[r2SCAN ΔSCF on r2SCAN+rVV10 geometries] bare (-111) surface of monoclinic HfO2, F atom (in F5W; bonded to W; 1.9 Å above the adsorbate-free surface's top heavy atom; one of 2 alike) of the adsorbed product of the step WF6 → WF5* + F*, surface coverage 0.76 nm⁻² (remark: not checked against measurements; the product may have lower forms; less sure, as electrons probably drifted into a level that the hole pulls down): F 1s binding energy shift relative to F bonded to W in gas-phase WF6 = -2.82 eV, final-state relaxation contribution to the F 1s chemical shift from fluorine bonded to tungsten in the free WF6 molecule = -1.52 eV
[r2SCAN ΔSCF on r2SCAN+rVV10 geometries] clean (101)-oriented anatase-type TiO2 surface, F atom (bonded to C, and to Ti of the surface) of intact adsorbed hexafluoroacetylacetone (enol), surface coverage 0.86 nm⁻² (remark: not checked against measurements; at best metastable, as a reacted form is lower): F 1s binding energy shift relative to F bonded to C in gas-phase hexafluoroacetylacetone (1.32 Å from its heavy neighbor) = -1.52 eV, initial-state part of the F 1s shift (relative to F bonded to C in gaseous Hhfac, 1.32 Å from its heavy neighbour) = 0.13 eV, final-state (screening) part of the F 1s shift (relative to F bonded to C in gaseous Hhfac, 1.32 Å from its heavy neighbour) = -1.65 eV